{"formula": "Au3Sn2Ge2", "sg": "#12", "case": "(110) slab, slab thickness = 11.3 Å", "xc": "AM05", "remark": "doubtful: it includes the strain energy of another functional's geometry", "specific surface energy [J m⁻²]": 0.59}
{"formula": "LaBiO4", "sg": "C2/c", "case": "(001) surface, 6.2 Å film", "xc": "HSE06 hybrid DFT", "calculated min. direct gap [eV]": 2.516}
{"formula": "Nb5Se2", "sg": "I4/mmm", "case": "sheet, 1 layer", "xc": "PET-MAD-S 1.6 (machine-learned potential)", "remark": "doubtful: it includes the strain energy of another functional's geometry", "enthalpy of formation [eV per atom]": -0.52}
{"formula": "MgZn6Se5Te2", "sg": "#160", "case": "Vac_Se^0 defect (site 3 of 5), 42-site supercell, all Δμ = 0 relative to the elemental phases", "xc": "BEEF-vdW", "remark": "doubtful: it includes the strain energy of another functional's geometry", "defect formation enthalpy ΔH_f [eV]": 3.08}
{"formula": "RuRhAlSi", "sg": "#216", "case": "(110) slab, slab thickness = 10.4 Å", "xc": "r2SCAN meta-GGA", "work function [eV]": 4.92}
{"formula": "ZrAgAl", "sg": "#187", "case": "(11-20) slab, slab thickness = 11.2 Å", "xc": "r2SCAN meta-GGA", "specific surface energy [J m⁻²]": 1.70}
{"formula": "BaCuSbSe3", "sg": "#11", "xc": "HSE06 hybrid DFT", "calculated E_gap [eV]": 1.31}
{"formula": "HfTiRu6C", "sg": "F-43m", "xc": "MS-B86bl", "average DOS within approximately ±0.4 eV of the Fermi level [states/eV per atom]": 0.945, "ΔE_mix vs. Fm-3m Hf2Ru6C and Fm-3m Ti2Ru6C [meV/atom]": 8.714}
{"formula": "La3SnO2", "sg": "#139", "case": "P_O defect, site fraction 1/10", "xc": "DFT (PBEsol)", "energy of substitution [eV]": 4.75}
{"formula": "Ag3Sn4", "sg": "#12", "case": "(001) slab, slab thickness = 11.1 Å", "xc": "HSE12s", "remark": "doubtful: it includes the strain energy of another functional's geometry", "specific surface energy [J m⁻²]": 0.58}
{"formula": "PuBr3", "sg": "Cmcm", "case": "sheet, 1 layer", "xc": "HSE06+D3(BJ)", "magnetic moment per atom [Bohr magnetons per atom]": 1.25}
{"formula": "TaWGe", "sg": "#157", "case": "Ti_Ta defect, site fraction 1/9", "xc": "DFT (PBEsol)", "energy of substitution [eV]": -0.50}
{"formula": "Ba2Ag6As5", "sg": "#139", "case": "Vac_Ba^0 defect, 26 atoms per supercell", "xc": "HSE06 hybrid DFT", "average DOS within approximately ±0.4 eV of the Fermi level [states/eV per atom]": 0.253}
{"formula": "CsMnInCl6", "sg": "#149", "case": "(11-20) slab, slab thickness = 9.8 Å", "xc": "HSE06 hybrid DFT", "mean NN distance [Å]": 2.551, "slab thickness between the outermost nuclei [Å]": 9.883, "shortest nearest-neighbor distance [Å]": 2.300}
{"formula": "MoReS4", "case": "Vac_Mo^0 defect (site 1 of 2) in a sheet, 36-site supercell, all Δμ = 0 relative to the elemental phases", "xc": "r2SCAN meta-GGA", "remark": "doubtful: a missing or small moment may come from starting with too little spin, or none", "defect formation enthalpy ΔH_f [eV]": 4.73}
{"formula": "Cs2NaTiF6", "sg": "#225", "case": "(110) slab, slab thickness = 9.3 Å", "xc": "r2SCAN meta-GGA", "max. atomic spin moment m_s [μB]": 0.769}
{"formula": "ReTe2", "sg": "P-1", "case": "sheet, 2 layers", "xc": "DFT-LDA", "E_vac − E_CBM [eV]": 3.97}
{"formula": "Ba3PdO4", "sg": "#139", "xc": "HSE06 hybrid DFT", "remark": "doubtful: it includes the strain energy of another functional's geometry", "enthalpy of formation [eV per atom]": -2.14}
{"formula": "YPt9Ga2", "sg": "#123", "xc": "DFT (PBEsol)", "average DOS within approximately ±0.4 eV of the Fermi level [states/eV per atom]": 0.560}
{"formula": "La3YSb4", "sg": "#65", "case": "Lu_Y defect, site fraction 1/4", "xc": "optPBE-vdW", "average DOS within approximately ±0.4 eV of the Fermi level [states/eV per atom]": 0.172}
{"formula": "BiSbSe2Cl2", "sg": "#6", "xc": "DFT-LDA", "volume [A^3/atom]": 27.2}
{"formula": "TiPdAu", "sg": "#107", "case": "(110) slab, slab thickness = 9.4 Å", "xc": "MVS", "average DOS within approximately ±0.2 eV of the Fermi level [states/eV per atom]": 0.715}
{"formula": "InAl3AsSb3", "sg": "Amm2", "case": "neutral Al vacancy (next to 1 As and 3 Sb), 32-atom cell", "xc": "HSE06 hybrid DFT", "calculated maximum gap around the Fermi energy [eV]": 0.566, "calculated occupied-unoccupied gap [eV]": 0.000}
{"formula": "Mg4HfAg5", "sg": "#123", "case": "(101) slab, slab thickness = 6.3 Å", "xc": "WC", "work function [eV]": 3.40}